Computed values

| formula | symmetry | method | Drude plasma energy ħω_p [eV] |
|---|---|---|---|
| RhTe2 | R-3m | r²SCAN, from the optical spectrum | 4.16 |